[HSE06 hybrid DFT] LaTeSe2O (P4/nmm, no. 129): calculated band gap = 0.00 eV
[r2SCAN meta-GGA] ZrCoGe (Pnma, no. 62): volume = 15.3 Å³ per atom
[MACE-MPA-0 (machine-learned potential)] V3Co4Ge2Si2 (Immm, no. 71): bulk modulus = 178 GPa
[rMS-RPBEl] Hf2RuAl3 (P63/mmc), +3.6% uniaxial strain along [11-20]: density of states within about 0.4 eV of the Fermi level = 0.747 states/eV per atom
[optB88-vdW] HfTaSe4 (P-3m1, no. 164): density of states within about 0.4 eV of the Fermi level = 0.374 states/eV per atom
[RPA@r2SCAN] VRu2Ga (P4/mmm): energy relative to the Fm-3m order = 61.74 meV/atom
[PET-OMat-S (machine-learned potential)] rosiaite-type NiSb2O6 (P-31m): volume = 11.9 Å³ per atom
[DFT-LDA] NbMoSe4 (P-3m1, no. 164): formation energy = -0.80 eV per atom
[DFT (PBEsol)] ZrNb4 (C2/m, no. 12): lowest optical phonon at the zone centre (negative if imaginary) = 58.66 cm⁻¹
[PBEsol+DMFT] Hf3CrN4 (R-3m, no. 166): calculated band gap = 0.00 eV
[r2SCAN meta-GGA] Li2HgSiS2Se2 (Ama2) (remark: doubtful): hole mass (harmonic mean over directions) = 0.657 m_e
[HSE06 hybrid DFT] Cu2SrCaMg2Si2N6 (C2): calculated smallest direct gap = 3.051 eV